Simulation summary

## barium strontium bismuth oxide (BaSrBi₄O₈) [Cm, monoclinic]
HSE06+D3 results
remark: doubtful: it relaxed to a cell whose proportions differ from the given one's by over 8%
average volume per atom: 20 Å³ per atom

## cobalt metal [R3̄m, rhombohedral], (0001) surface plane, 22.6 Å film
DFT-PBEsol results
surface energy per unit area: 2.6 J m⁻²
expt.: Co (phase not stated): mean surface energy = 2.282 J/m² (high temperature, printed temperature unit doubtful)